| Formula | Symmetry | System | Theory | Remark | Result |
|---|---|---|---|---|---|
| orthorhombic C₂Ge₂TaTi₃ | Pmm2, orthorhombic | - | r²SCAN | - | volume 14.3 Å³/atom |
| C8H8N18O8 | P-1 | - | HSE06+D3 | - | longest distance from O to its first shell of neighbours 1.226 Å |
| rhombohedral Ca₂ClN | R-3m, rhombohedral | +1.5% shear strain between [1-100] and [11-20] | TPSS | doubtful | mean electron effective mass 0.59 m_e |
| trigonal C₅Si₃TiV | P3m1, trigonal | on the lattice of TiSi3TaC5 | r²SCAN | - | mean distance to the nearest neighbour 1.939 Å; mean distance from the V site to its 4 nearest neighbours 1.981 Å |